| Compound | Space group | System | Method | Result |
|---|---|---|---|---|
| Au$_{4}$Cu$_{2}$Zn$_{3}$ | C2/m | - | r²SCAN | atomic volume 15.0 Å^3/atom |
| potassium tantalate (11-20) surface | R-3 | 5.4 Å slab | GGA-PBEsol | CBM depth below vacuum 1.75 eV |
| Mg$_{2}$SbAs$_{3}$ | Cmc2$_{1}$ | - | HLE17 | median of the energy distribution of optical transitions 3.500 eV |
| Hf$_{3}$RhCo$_{2}$ | P4/mmm | - | GGA-PBEsol | DOS near E$_{F}$ (about ±0.4 eV) 0.949 states/eV per atom; electron spin polarization in an energy window around E$_{F}$ -4.90 % |